According to GLLB-SC, monoclinic Ge3PbSe4 (Pm) (+1.5% biaxial strain in the (001) plane) has a mh* (harmonic average over directions) of 0.629 m0.
According to PBE, Li4Mg2PbSn (R-3m) (-3% uniaxial strain along [0001]) has a unit-cell parameter a of 4.777 Å, a cell length c of 22.68 Å, a crystal density of 4.471 g cm⁻³, a mean nearest-neighbour (NN) spacing of 2.816 Å, a shortest Li nearest-neighbour distance of 2.810 Å and a longest Li–neighbour distance in the first coordination sphere of 2.922 Å.
At the PBE+U level, orthorhombic GaGdPd2 (Pnma) shows a heat of formation of -0.85 eV/atom.
At the MACE-MPA-0 (machine-learned potential) level, tetragonal La8O8STe3 (P4/mmm) shows a cell volume per atom of 21.6 Å3/atom.
At the PBE0 level, InAlO3 (P63/mmc) (on the lattice of InGaO3) shows a computed band gap of 4.28 eV.
According to HSE06@PBE, GaBNP (P-6m2) (+2.4% biaxial strain in the (0001) plane, other dimensions held) has a computed band gap of 0.67 eV.
According to PET-OMat-S (machine-learned potential), orthorhombic Ag3Ni3Sn2 (Pmm2) has a lowest Γ-point phonon frequency excluding acoustic modes (imaginary reported as negative) of 42.34 cm⁻¹.
At the PBEsol level, Mg3ZnTe4 (P-43m) shows a computed band gap of 1.86 eV.
At the PBE level, CoNiSb6 (C2/m) (-2% biaxial strain in the (001) plane) shows a longest Sb–neighbour distance in the first coordination sphere of 2.591 Å and a strain component in the direction normal to (001) of 1.494 %.
At the HSE06@PBE level, LiHP2O6 (R32) shows a computed band gap of 5.20 eV.
According to PBE, monoclinic Ge3Pt8Si5 (Pm) (+1% biaxial strain in the (001) plane) has a cell volume per atom of 16.1 Å3/atom.
At the PBE level, trigonal Al6NP5 (P31m) (+2.4% biaxial strain in the (0001) plane, other dimensions held) shows a total energy per atom referenced to zero strain of 14.53 meV/atom and a ⟨σ∥⟩ (tension positive) of 4.859 GPa.
At the PBEsol level, monoclinic C2N4Nb3Ta3 (Pm) (-1.5% biaxial strain in the (010) plane, other dimensions held) shows a mean density of states in a window of roughly ±0.4 eV centred on EF of 0.236 states/eV per atom.
According to PBEsol, orthorhombic AlO4Ta (Cmc2_1) has a longest Ta–neighbour distance in the first coordination sphere of 2.023 Å.
According to PBEsol, tetragonal CrHfN2 (P4/mmm) has a net magnetization of 0.72 μB/atom.
At the PBE level, MoAl2 (I41/amd) (at 4 GPa) (remark: doubtful: the average over energy may be far from the value at the Fermi level itself, and can even change the other way) shows a mean density of states in a window of roughly ±0.4 eV centred on EF of 0.765 states/eV per atom.